DFT results

r²SCAN gives Ca2BiSbO6 (No. 148) a Hill-averaged shear modulus GH of 62.46 GPa, a polycrystalline Young's modulus (Hill) of 161.7 GPa, an elastic stiffness c11 of 246.1 GPa and an elastic stiffness c12 of 112.3 GPa.
MACE-MPA-0 (machine-learned potential) gives VWCo2Ge2 (No. 31) a Hill-averaged shear modulus GH of 60.66 GPa, a polycrystalline Young's modulus (Hill) of 166.7 GPa, a frequency of the highest optical mode at Γ in the computed cell of 291.9 1/cm, a mixing energy relative to VCoGe and WCoGe in the Pnma structure of 3.878 meV atom⁻¹, a Poisson's ratio (Voigt–Reuss–Hill average) of 0.374 and an aggregate compressional wave velocity VP of 5.339 km s⁻¹.
PET-OMat-S (machine-learned potential) predicts that Sc3RuRh2Ga3 (P-62m) has a Hill-averaged shear modulus GH of 36.09 GPa, a polycrystalline Young's modulus (Hill) of 98.22 GPa, an elastic stiffness c11 of 180.6 GPa, an elastic stiffness c12 of 117.1 GPa, an elastic stiffness c13 of 92.22 GPa and an elastic stiffness c33 of 126.8 GPa.
rigid-ion Morse (force field) gives SrMg3ZnO5 (No. 8) a Hill-averaged shear modulus GH of 63.15 GPa, a polycrystalline Young's modulus (Hill) of 157.4 GPa, a frequency of the highest optical mode at Γ in the computed cell of 686.7 1/cm, a Poisson's ratio (Voigt–Reuss–Hill average) of 0.246, an aggregate compressional wave velocity VP of 6.442 km s⁻¹ and a vt (polycrystal) of 3.739 km s⁻¹.
PET-OMat-S (machine-learned potential) gives Ta7Ir6 (No. 166) a Hill-averaged shear modulus GH of 123.0 GPa, a polycrystalline Young's modulus (Hill) of 318.9 GPa, an elastic stiffness c11 of 460.1 GPa, an elastic stiffness c12 of 169.6 GPa, an elastic stiffness c13 of 152.5 GPa and an elastic stiffness c33 of 481.1 GPa.
MACE-MPA-0 (machine-learned potential) predicts that LaPd2Rh2Hg (No. 44) has a Hill-averaged shear modulus GH of 33.94 GPa, a polycrystalline Young's modulus (Hill) of 92.44 GPa, a frequency of the highest optical mode at Γ in the computed cell of 215.3 1/cm, a mixing energy relative to LaPd4Hg and LaRh4Hg in the F-43m structure of 29.69 meV atom⁻¹, a Poisson's ratio (Voigt–Reuss–Hill average) of 0.362 and an aggregate compressional wave velocity VP of 3.755 km s⁻¹.
PET-MAD-S 1.6 (machine-learned potential) predicts that Li6La2Ag7Au (No. 6) has a Hill-averaged shear modulus GH of 15.22 GPa, a polycrystalline Young's modulus (Hill) of 41.25 GPa, a frequency of the highest optical mode at Γ in the computed cell of 424.3 1/cm, a mixing energy relative to Li3LaAg4 and Li3LaAu4 in the R-3m structure of -13.06 meV atom⁻¹, a Poisson's ratio (Voigt–Reuss–Hill average) of 0.355 and an aggregate compressional wave velocity VP of 3.146 km s⁻¹.
EAM (force field) predicts that FePt2Ni2 (No. 160) has a Hill-averaged shear modulus GH of 52.31 GPa, a polycrystalline Young's modulus (Hill) of 143.3 GPa, an elastic stiffness c11 of 282.0 GPa, an elastic stiffness c12 of 156.3 GPa, an elastic stiffness c13 of 125.9 GPa and an elastic stiffness c33 of 278.1 GPa.
PET-OMat-S (machine-learned potential) predicts that Be2AsN3 (No. 36) has a Hill-averaged shear modulus GH of 150.2 GPa, a polycrystalline Young's modulus (Hill) of 354.9 GPa, a Poisson's ratio (Voigt–Reuss–Hill average) of 0.182, an aggregate compressional wave velocity VP of 9.543 km s⁻¹, a vt (polycrystal) of 5.952 km s⁻¹ and a Debye temperature from elastic wave velocities of 945.3 K.
MACE-MPA-0 (machine-learned potential) predicts that Na2CdGeO4 (No. 82) has a Hill-averaged shear modulus GH of 21.84 GPa, a polycrystalline Young's modulus (Hill) of 58.74 GPa, an elastic stiffness c11 of 94.01 GPa, an elastic stiffness c12 of 42.15 GPa, an elastic stiffness c13 of 57.53 GPa and an elastic stiffness c33 of 67.34 GPa.
PET-OMat-S (machine-learned potential) gives PtCu5Ni (No. 1) a Hill-averaged shear modulus GH of 55.44 GPa, a polycrystalline Young's modulus (Hill) of 149.5 GPa, a frequency of the highest optical mode at Γ in the computed cell of 230.6 1/cm, a mixing energy relative to PtNi6 and PtCu6 in the R-3 structure of 5.321 meV atom⁻¹, a Poisson's ratio (Voigt–Reuss–Hill average) of 0.349 and an aggregate compressional wave velocity VP of 4.644 km s⁻¹.
SevenNet-0 (machine-learned potential) predicts that Ag2HgSiOTe2Se (No. 8) has a Hill-averaged shear modulus GH of 7.28 GPa, a polycrystalline Young's modulus (Hill) of 20.00 GPa, a frequency of the highest optical mode at Γ in the computed cell of 842.8 1/cm, a mixing energy relative to Ag2HgSiOTe3 and Ag2HgSiOSe3 in the Cm structure of -7.176 meV atom⁻¹, a Poisson's ratio (Voigt–Reuss–Hill average) of 0.373 and an aggregate compressional wave velocity VP of 2.418 km s⁻¹.